First-principles data

## AlIn<sub>3</sub>Ga<sub>4</sub>O<sub>12</sub> (P-3m1, no. 164)
DFT-PBEsol results
remark: doubtful: it includes the strain energy of another functional's geometry
mixing energy relative to InGaO<sub>3</sub> and AlGaO<sub>3</sub> in the P63/mmc structure: 16.64 meV atom⁻¹